First-principles data

| Crystal | Symmetry | Case | Theory | Remark | Result |
|---|---|---|---|---|---|
| SiC | F-43m | Cu on Si's site at the Si core of the Lomer edge dislocation, Burgers vector 1/2⟨110⟩, line along ⟨110⟩, glide plane (001), core structure: 5/7 ring, one defect per 12.3 Å of line | HSE06 on r2SCAN geometries | not checked against measurements; the crystal between the cell's cores is strongly sheared | ε(0/-1) − E_VBM in the bulk 1.39 eV; ε(-1/-2) − E_VBM in the bulk 1.93 eV |
| CH3 adsorbed on Si-terminated tetragonal MoSi2(112) precovered with 3.6 (Cp) per nm² | - | 1.65 nm² cell | RPBE//rev-vdW-DF2 | the same calculation in rev-vdW-DF2 missed its lab check on clean surfaces; the search may have missed a lower arrangement of the layer; the clean surface's cell may differ in width | shift in adsorption energy vs. the clean surface (positive if weaker) 0.82 eV |
| TS for F penetration into the Ni/Si-terminated NiSi(111) surface | - | axes b < a < c, the most weakly bound atom of an adsorbed layer of 10.4 F atoms/nm² (8 per cell), with the others left on the surface, between its most stable site up to 2.15 Å deep and that 2.15 to 4.3 Å deep | rev-vdW-DF2 | the saddle leads to a state with a displaced host atom | smaller of the two fluorine normal-mode frequencies transverse to the reaction path with the host immobilized 189 cm^-1; frequency ν of the stiffer of the two F vibrations perpendicular to the diffusion path, host held fixed 402 cm^-1 |
| amorphous In-Zn oxide (In:Zn = 2:1) | - | O atom (neighbours Zn at 2.13 Å (which has 4 O), In at 2.16 Å (6 O), In at 2.16 Å (5 O), In at 2.24 Å (6 O); 1.73 Å from the defect) at an O vacancy (charge +2; the missing O was bonded to 3 In and 1 Zn; nearest metals Zn at 2.0 Å, In at 2.4 Å, In at 2.5 Å, In at 2.6 Å and In at 3.3 Å) | LAK ΔSCF on r2SCAN geometries | not checked against measurements; a learned potential made the glass; without the cell's charged background, about 0.2 eV higher per unit of positive charge | O 1s core-level shift (CLS) from the mean O binding energy in the pristine film 0.53 eV |
| gaseous Ti(OMe) | - | name: methoxotitanium | binary-encounter-Bethe (BEB) theory on G0W0 levels//ωB97X-D3(BJ) | not checked against measurements; a ground state's spin is unsure | 8 eV total electron ionisation (EI) cross-section 0.598 Å²; 10 eV total electron ionisation (EI) cross-section 1.39 Å²; 12 eV total electron ionisation (EI) cross-section 2.35 Å²; 15 eV total electron ionisation (EI) cross-section 3.59 Å²; 20 eV total electron ionisation (EI) cross-section 5.66 Å²; 30 eV total electron ionisation (EI) cross-section 8.19 Å² |
| gas-phase dissociative ionization e⁻ + LaH(OiPr)2 → LaH(OiPr) + OiPr⁺ (rearranged) + 2 e⁻ | - | - | PBE0-D3(BJ)//ωB97X-D3(BJ) | not checked against measurements | thermochemical threshold Eth(0 K) 10.30 eV |
| IrO2 | P4_2/mnm | vacancy-mediated germanium diffusion, on Ir's site, paired with a vacancy of Ir | r2SCAN | this method missed its lab check | extrinsic diffusion activation energy (fixed vacancy concentration) 4.89 eV |
| amorphous In-Ga-Zn-O (In:Ga:Zn = 1:2:1) | - | O atom (bonded to 1 In, 1 Ga and 1 Zn; 2.90 Å from the defect) at an O vacancy with one H 3.9 Å away (charge -1; as H on metal; the missing O was bonded to 2 Ga and 1 Zn; the metals nearest to the vacant site are Ga at 1.3 Å, Ga at 2.1 Å, In at 2.1 Å, Ga at 3.3 Å and Ga at 3.4 Å) | HSE06 on r2SCAN geometries | such values missed their lab check; a learned potential made the glass; metals trap two of the electrons, and in HSE06 such forms are almost never as stable as charge +1 | ¹⁷O C_Q 5.90 MHz |